Simulation summary

TaNb₂Rh₅ (Pbam) was studied in DFT (r2SCAN), where its quadrupole coupling size (Nb) equals 6.73 MHz and its highest NQR line (Nb) equals 1.08 MHz.
Ca₂Pd₄AlSn₃ (P4̄m2) was studied in DFT (r2SCAN), where its quadrupole coupling size (Al) equals 3.08 MHz and its highest NQR line (Al) equals 0.925 MHz.
Co₂PdPtSi₂ (P4mm) was studied in DFT (r2SCAN), where its quadrupole coupling size (Pd) equals 79.8 MHz and its highest NQR line (Pd) equals 24.0 MHz.
Within r2SCAN+rVV10, C₆H₂Cl₄InN₂S₄ (Cmcm) is found to have a quadrupole coupling size (N) of 3.18 MHz, a highest NQR line (N) of 2.76 MHz, a field gradient Vzz (H) of 2.72 ×10²¹ V/m², a field gradient's asymmetry (H) of 0.08, a quadrupole coupling size (H) of 0.188 MHz and a highest NQR line (H) of 0.144 MHz.